DFT results

- PtCo2Fe5 (R3m): hybrid DFT (HSE06) computed band gap 0.00 eV